| formula | space group | case | functional | remark | result |
|---|---|---|---|---|---|
| Mg5La2Y | C2/m | Hf dopant on an Y site, substitution level 1/4 | SCAN+rVV10 | - | density of states within about 0.4 eV of the Fermi level 0.773 states/eV per atom |
| PtSbAs | P2_1/c | - | r2SCAN+SOC | - | density of states within about 0.4 eV of the Fermi level 0.172 states/eV per atom |
| Sc2TiZnN | P4/mmm | - | WC | - | density of states within about 0.4 eV of the Fermi level 0.604 states/eV per atom |
| MgRh2In | P4/mmm | neutral In vacancy defect, 32-atom supercell | HSE06 | - | density of states within about 0.4 eV of the Fermi level 0.352 states/eV per atom |
| HfNi6Ga6 | C2/m | Ge dopant on a Ga site (site 3 of 3), substitution level 1/12 | optPBE-vdW | - | density of states within about 0.4 eV of the Fermi level 0.615 states/eV per atom |
| Sc3RhPt3 | R-3 | Zr substituting for Sc, 16.7% Zr | PBEsol | - | density of states within about 0.4 eV of the Fermi level 0.520 states/eV per atom |
| Y3Pd2Zn | P-3m1 | - | GAM | - | density of states within about 0.4 eV of the Fermi level 0.798 states/eV per atom |
| NbMoCu2Al8 | P312 | neutral Mo-on-Cu antisite (next to 9 Al and 3 Mo), 36-atom cell | HSE06 | - | density of states within about 0.4 eV of the Fermi level 0.380 states/eV per atom |
| Mn3Fe4 | R3 | Cu dopant on a Fe site (site 2 of 2), substitution level 1/20 | HSE06 | - | density of states within about 0.4 eV of the Fermi level 0.411 states/eV per atom; spin polarisation near the Fermi level -36.81 %; net spin moment of the cell 112.6 μB; largest spin moment on one atom 3.958 μB |
| Mg5Au3 | I4/mcm | Zn dopant on an Au site (next to 10 Mg), with 16.7% zinc | r2SCAN+SOC | doubtful | density of states within about 0.4 eV of the Fermi level 0.232 states/eV per atom |
| FeZnSnO4 | Imma | neutral H interstitial, 28-atom cell | optPBE-vdW | - | density of states within about 0.4 eV of the Fermi level 0.296 states/eV per atom; spin polarisation near the Fermi level -88.25 %; net spin moment of the cell 15.59 μB; largest spin moment on one atom 3.537 μB |
| Ca2Ru2O7 | Imma | Ir dopant on a Ru site (site 1 of 2), substitution level 1/8 | PBEsol | - | density of states within about 0.4 eV of the Fermi level 0.502 states/eV per atom; spin polarisation near the Fermi level 2.30 %; net spin moment of the cell 3.945 μB; largest spin moment on one atom 1.200 μB |